{"compound": "NaSbO2", "space_group": "C2/c", "method": "DFT-r2SCAN", "hole effective mass in the heaviest direction [m_0]": 3.13, "energy separation between the highest and second-highest valence bands at the VBM k-point [eV]": 1.06, "closest approach in energy of the next band to the lowest conduction band in the vicinity of the CBM [eV]": 1.59, "smallest energy separation to the next band among states near the valence band maximum [eV]": 0.71}
{"compound": "Zr₂N₂Se", "space_group": "P6₃/mmc, #194", "method": "DFT-r2SCAN", "hole effective mass in the heaviest direction [m_0]": 0.61, "energy separation between the highest and second-highest valence bands at the VBM k-point [eV]": 0.22, "closest approach in energy of the next band to the lowest conduction band in the vicinity of the CBM [eV]": 0.39, "smallest energy separation to the next band among states near the valence band maximum [eV]": 0.14, "magnitude of the exchange splitting of the conduction band edge [eV]": 0.00, "energy separation between the VBM and the opposite-spin valence band edge [eV]": 0.00}